PW6B95-D3(BJ) on a saddle from the learned potential OrbMol-v2 gives the gas-phase silylation CrO2Cl2 + SiH2Cl2 → CrO2(SiHCl2)Cl + HCl (remark: not checked against measurements; DFT didn't confirm this saddle) an E_el(TS) − ΣE_el(isolated reactants) for the singlet path of 132.1 kJ/mol. r²SCAN-D4 on a saddle from the learned potential OrbMol-v2 gives the gas-phase conversion of ReF6 to Re(SiH3)F5 via silylation by Si2H6 with release of SiH3F (remark: not checked against measurements; DFT didn't confirm this saddle; strong spin-orbit coupling is left out) a doublet transition-state energy without ZPE, relative to the free reactants of 118.4 kJ/mol. PW6B95-D3(BJ) on a saddle from the learned potential OrbMol-v2 gives the oxidative addition reaction RhCl(CO) + Cl2 → RhCl3(CO) in the gas phase (remark: not checked against measurements; DFT didn't confirm this saddle) a triplet-path TS energy relative to the isolated reactants (electronic, no ZPE) of 15.9 kJ/mol. PBE0-D3(BJ) on a saddle from the learned potential OrbMol-v2 gives F + AlH(CH3)2 → HF + Al(CH3)2 (abstraction, gas phase) (remark: not checked against measurements; DFT didn't confirm this saddle) a doublet transition-state energy without ZPE, relative to the free reactants of -236.7 kJ/mol. PBE0-D3(BJ) on a saddle from the learned potential OrbMol-v2 predicts that the gas-phase conversion of ZrF4 to Zr(SiCl3)F3 via silylation by Si2Cl6 with release of SiCl3F (remark: not checked against measurements; DFT didn't confirm this saddle) has an E_el(TS) − ΣE_el(isolated reactants) for the singlet path of 154.0 kJ/mol. ωB97M-V on a saddle from the learned potential OrbMol-v2 gives F + GeH4 → HF + GeH3 (abstraction, gas phase) (remark: not checked against measurements; DFT didn't confirm this saddle) a doublet transition-state energy without ZPE, relative to the free reactants of -2.7 kJ/mol.